Calculated properties

Task: estimate the LAK on r2SCAN geometries result for an In atom (neighbours O at 2.16, 2.17, 2.19, 2.20, 2.29 and 2.33 Å; nearest metal Zn at 3.04 Å; 5.35 Å from the defect) at an O vacancy (charge +1; the missing O was bonded to 2 In and 1 Zn; nearest metals In at 1.9 Å, In at 1.9 Å, Zn at 2.9 Å, Zn at 3.4 Å and Ga at 3.6 Å) in InGaZnO4 in the amorphous phase (remark: not checked against measurements; a learned potential made the glass; the isotropic part lacks core polarization; this form is never the stable one in HSE06).
Answer: isotropic hyperfine constant A_iso of ¹¹⁵In 14.0 MHz, ¹¹⁵In HFCC (smallest-magnitude principal component) 13.0 MHz, ¹¹⁵In HFCC (intermediate-magnitude principal component) 13.2 MHz and principal ¹¹⁵In hyperfine coupling constant of greatest magnitude 16.0 MHz